Simulation summary

Ba2Cu6GaSi (space group R-3m)
functional: r2SCAN
reflectance at 450 nm: 47 %
reflectance at 550 nm: 52 %
reflectance at 633 nm: 57 %
reflectance at 650 nm: 59 %

Ba2Pd3CuSb4 (space group P-4m2, No. 115)
functional: r2SCAN
5p-projected electron count per Ba site in the occupied bands: 6.0
occupied Ba 5p band center relative to the Fermi level: -13.48 eV
4d-projected electron count per Pd site in the occupied bands: 9.4
occupied Pd 4d band center relative to the Fermi level: -3.17 eV
3d-projected electron count per Cu site in the occupied bands: 9.8
occupied Cu 3d band center relative to the Fermi level: -2.80 eV